Calculated properties

AlN(10-10)–TaB interface; r²SCAN with HSE06 band edges (remark: this method failed its lab check); electron barrier: 2.59 eV; hole barrier: 3.02 eV
B1 LaBi(100) on orthorhombic Si₂CN₄(100); r²SCAN+rVV10 (remark: this method failed a lab check: work of separation); work of separation: 1.00 J/m²
ζ-Fe2N-type W₂C(101) on trigonal La₂O₃(01-11); r²SCAN+rVV10 (remark: this method failed a lab check: work of separation); work of separation: 1.99 J/m²
platinum substitution for scandium at the Sc₃Si₅(11-20)/Si(001) interface, 1.12×10¹⁴ cm⁻²; r2SCAN (remark: another sort of site lies lower; an idealized interface; this method failed its lab check); electron barrier: 0.13 eV; hole barrier: 0.64 eV
A15 W(111) on trigonal BaMg₂Sb₂(0001); r²SCAN+rVV10 (remark: this method failed a lab check: work of separation); work of separation: 2.49 J/m²
diamond(100)–ScIn₃ interface; r2SCAN; interface energy: 3.75 J/m²
ZnO(000-1)–Pd₅B₂ interface; r²SCAN with HSE06 band edges (remark: this method failed its lab check); electron barrier: 0.17 eV; hole barrier: 2.33 eV
largely disordered La3Lu on amorphous ZrO2; r2SCAN (remark: a learned potential made the glass); work function of the parted electrode: 2.870 eV; unrelaxed work of separation: 4.692 J/m²
Cmc21 BaZnF4(110) on P-3m1 CaZn2P2(10-11); r²SCAN+rVV10 with HSE06 band edges; valence offset (film less substrate): -4.58 eV; conduction offset (film less substrate): 1.09 eV
Fe as an interstitial at the interface of SiO2 on Si(001), abrupt model, 1.69×10¹⁴ per cm²; r2SCAN (remark: energies inside the oxide are probably several eV too high; an idealized interface; this method failed its lab check); energy relative to the main interface site (as an interstitial, in the interior of Si): -0.18 eV; energy relative to the main interface site (as an interstitial, in the interface): 0.00 eV; energy relative to the main interface site (in place of O, in the interior of SiO2): 2.45 eV; energy relative to the main interface site (as an interstitial, in the interior of SiO2): 2.66 eV
InGaAs (75% In)/AlSb heterojunction (substrate: In₀.₇₅Ga₀.₂₅As(110)); HSE06 + SOC; electron barrier from the first layer into the second: 0.948 eV; hole barrier from the first layer into the second: -0.403 eV; computed first layer's gap: 0.421 eV; computed second layer's gap: 0.966 eV
H_i at the Al(001)/Si(001) interface, 1.69×10¹⁴ cm⁻²; r2SCAN (remark: the contact is strongly strained; an idealized interface; this method failed its lab check); energy relative to the main interface site (as an interstitial, in the interior of Si): 1.33 eV; energy relative to the main interface site (as an interstitial, in the interface): 0.00 eV; energy relative to the main interface site (as an interstitial, in the interior of Al): 0.50 eV
Y₀.₆Ti₀.₄O₁.₇–4H-SiC interface; dielectric-dependent PBE0 (remark: a learned potential made the glass); computed insulator gap: 5.471 eV
RhBi2 on Si(111); r²SCAN with HSE06 band edges (remark: this method failed its lab check); electron barrier: 0.55 eV; hole barrier: 0.57 eV
Ba₃Nb gate on Al₂O₃; r²SCAN with HSE06 band edges (remark: a learned potential made the glass; doubtful); hole barrier: 5.031 eV
cubic CuCl(110) deposited on cubic Ca₃SnO(110); r²SCAN+rVV10 with HSE06 band edges; valence offset (film less substrate): -2.45 eV; conduction offset (film less substrate): -0.32 eV
crystalline TaWN₂ gate on ZrO₂, with 4.5 O/nm² at the interface; r2SCAN (remark: a learned potential made the glass); work function of the parted electrode: 5.951 eV
cubic GaSb(110) deposited on chalcopyrite CuInTe₂(110); r²SCAN+rVV10 with dielectric-dependent hybrid r²SCAN band edges (remark: this method missed its lab check); conduction offset (film less substrate): 0.05 eV
Pt(001) on Ta2C(0001) (anti-CdI2 structure); r²SCAN+rVV10 (remark: this method failed its lab check); work of separation: 6.77 J/m²; work of adhesion (at most twice the metal's surface energy): 5.00 J/m²; contact angle: 0 degrees
IrSi on Si(110), with segregated Sb; r2SCAN; interface energy: 1.21 J/m²
crystalline CrNi gate on ZrO₂, with 2 O/nm² at the interface; r²SCAN with HSE06 band edges (remark: a learned potential made the glass; doubtful); hole barrier: 3.502 eV
triclinic HfZrO₄(001) [baddeleyite (001)] on orthorhombic inverse perovskite Sr₃SiO(010); r²SCAN+rVV10; work of separation: 1.42 J/m²; shortest distance across: 1.99 Å; interface dipole: 1.40 eV
face-centered cubic Th(100)/t-HfO₂(001); r²SCAN+rVV10 with HSE06 band edges (remark: this method failed a lab check: a barrier's change between two metals on one substrate); electron barrier: 1.36 eV; hole barrier: 4.94 eV
orthorhombic Ag₃Sn(100) on 4H SiC(10-10); r²SCAN+rVV10 (remark: this method failed a lab check: work of separation); work of separation: 2.14 J/m²